DFT results

C$_3$Ti$_2$V$_2$ (R3m, rhombohedral), at 12 GPa
functional: HSE06
remark: doubtful: the average over energy may be far from the value at the Fermi level itself, and can even change the other way
density of states N(E) averaged over approximately E$_F$ ± 0.2 eV: 0.184 states/eV per atom